Calculated properties

formula & space group & method & energy of formation [eV/atom] \\
\hline
Ti3NiO & #63 & DFT (r2SCAN) & -1.4 \\
Y3CS2 & Immm & DFT (r2SCAN) & -1.8 \\
MnPt2Se6 & #12 & DFT (r2SCAN) & -0.5 \\
Mg2NbN3 & C2/c & DFT (r2SCAN) & -1.3 \\